DFT results

With PBEsol, we obtain for polar orthorhombic (Pca21) ZrO2 with V on 3.12% of the cation sites and N on 1.56% of the anion sites (fully relaxed (zero stress), one Zr31VO63N SQS realization, single ferroelectric domain, Voigt axes 1 ∥ long lattice vector and 3 ∥ P counted from fluorite) (remark: not checked against measurements) an elastic modulus C11 of 333 GPa, an elastic modulus C22 of 362 GPa, an elastic modulus C33 of 358 GPa, an elastic modulus C23 of 120 GPa, an elastic modulus C13 of 101 GPa and an elastic modulus C12 of 128 GPa. With r²SCAN+rVV10, we obtain for polar orthorhombic Hf0.5Zr0.5O2 (No. 29) with 3.12% of the anions replaced by C and 3.12% of the O sites vacant to balance charge (fully relaxed (zero stress), one Hf16Zr16C2O60 SQS realization, single ferroelectric domain, Voigt axes 1 ∥ long lattice vector and 3 ∥ P counted from fluorite) (remark: not checked against measurements) an elastic modulus C11 of 373 GPa, an elastic modulus C22 of 410 GPa, an elastic modulus C33 of 408 GPa, an elastic modulus C23 of 139 GPa, an elastic modulus C13 of 119 GPa and an elastic modulus C12 of 147 GPa. Calculations on Sc/V co-substituted Pca2₁ Hf0.5Zr0.5O2 (Sc on 9.38% of cation sites, V on 9.38% of cation sites) (fully relaxed (zero stress), one Hf13Zr13Sc3V3O64 SQS realization, single ferroelectric domain, Voigt axes 1 ∥ long lattice vector and 3 ∥ P counted from fluorite) with r²SCAN+rVV10 (remark: not checked against measurements) yield an elastic modulus C11 of 285 GPa, an elastic modulus C22 of 346 GPa, an elastic modulus C33 of 347 GPa, an elastic modulus C23 of 116 GPa, an elastic modulus C13 of 70 GPa and an elastic modulus C12 of 101 GPa. Calculations on polar orthorhombic (Pca21) Hf0.75Zr0.25O2 with Ge on 6.25% of the cation sites (fully relaxed (zero stress), one Hf23Zr7Ge2O64 SQS realization, single ferroelectric domain, Voigt axes 1 ∥ long lattice vector and 3 ∥ P counted from fluorite) with LDA (remark: not checked against measurements) yield an elastic modulus C11 of 358 GPa, an elastic modulus C22 of 396 GPa, an elastic modulus C33 of 397 GPa, an elastic modulus C23 of 139 GPa, an elastic modulus C13 of 116 GPa and an elastic modulus C12 of 141 GPa. Calculations on polar orthorhombic (Pca21) ZrO2 with V on 6.25% of the cation sites and N on 3.12% of the anion sites (fully relaxed (zero stress), one Zr30V2O62N2 SQS realization, single ferroelectric domain, Voigt axes 1 ∥ long lattice vector and 3 ∥ P counted from fluorite) with r2SCAN (remark: not checked against measurements) yield an elastic modulus C11 of 287 GPa, an elastic modulus C22 of 367 GPa, an elastic modulus C33 of 369 GPa, an elastic modulus C23 of 124 GPa, an elastic modulus C13 of 86 GPa and an elastic modulus C12 of 110 GPa. With PBEsol, we obtain for vacancy-compensated Ho-doped Pca2₁ HfO2, Ho on 6.25% of cation sites and vacancies on 1.56% of O sites (fully relaxed (zero stress), one Hf30Ho2O63 SQS realization, single ferroelectric domain, Voigt axes 1 ∥ long lattice vector and 3 ∥ P counted from fluorite) (remark: not checked against measurements) an elastic modulus C11 of 371 GPa, an elastic modulus C22 of 380 GPa, an elastic modulus C33 of 376 GPa, an elastic modulus C23 of 128 GPa, an elastic modulus C13 of 118 GPa and an elastic modulus C12 of 149 GPa. With r²SCAN+rVV10, we obtain for ZrO2 in the polar orthorhombic Pca2_1 structure with S substituted on 1.56% of the anion sites (unstressed Zr32O63S supercell, single-domain, long axis labelled 1, positive 3 along the polarization relative to the fluorite parent phase) (remark: not checked against measurements) an elastic modulus C11 of 371 GPa, an elastic modulus C22 of 372 GPa, an elastic modulus C33 of 355 GPa, an elastic modulus C23 of 123 GPa, an elastic modulus C13 of 106 GPa and an elastic modulus C12 of 148 GPa. Calculations on polar orthorhombic (Pca21) HfO2 with Sc on 6.25% of the cation sites and H on 3.12% of the anion sites (fully relaxed (zero stress), one Hf30Sc2O62H2 SQS realization, single ferroelectric domain, Voigt axes 1 ∥ long lattice vector and 3 ∥ P counted from fluorite) with LDA (remark: not checked against measurements) yield an elastic modulus C11 of 418 GPa, an elastic modulus C22 of 405 GPa, an elastic modulus C33 of 398 GPa, an elastic modulus C23 of 138 GPa, an elastic modulus C13 of 132 GPa and an elastic modulus C12 of 166 GPa.